Computed values

ScTiN [#62] by PBEsol -> formation energy per atom -1.35 eV atom⁻¹
Hf2Ti2Se7Te, neutral Se vacancy (site 3 of 7) in a sheet, 36-atom cell by r2SCAN+SOC -> electron work function 5.05 eV
SrAgP(11-20) surface [#194], slab thickness = 6.5 Å by HSE06 -> calculated minimum direct band gap 0.673 eV
Rb2PtH6(110) surface [#225], slab thickness = 8.9 Å by HSE06 -> IP 6.20 eV
Sr9In3O2 [#147] by HSE06 -> DOS within ~0.4 eV of E_F 0.698 states/eV per atom
Ta2Nb4VN7 [#187], S_{N} center (site 4 of 4), dopant: S, 3.57% by HSE06 -> calculated electronic gap between occupied and empty levels 0.000 eV
Al5Ga3P4As4 [#8] by r2SCAN+D4 -> hole effective mass (harmonic mean over directions) 0.246 m0, ω_max(Γ) of the simulation cell 430.0 cm⁻¹, mixing enthalpy with respect to P21/m Ga2PAs and P21/m Al2PAs -9.948 meV per atom
SrY4Se5 [#166], Lu_{Y} center (site 2 of 2), dopant: Lu, 25% by LDA (VWN) -> DOS within ~0.4 eV of E_F 0.423 states/eV per atom
Na2CoSnO4 [#10], Pb_{Sn} center, 1 out of 4 by r2SCAN -> total spin moment per cell 12 μB, largest local magnetic moment (spin contribution) 2.639 μB
FePt2Ni(100) surface [#119], slab thickness = 5.6 Å by LDA -> magnetic moment 1.09 μ_B/atom
In3Ga2AsSb4 [Imm2] by HISS -> electron effective mass 0.03 m0
HgBiAs [#156], V_{Hg}[0] center, 27 atoms per supercell by HSE06 -> DOS within ~0.4 eV of E_F 0.197 states/eV per atom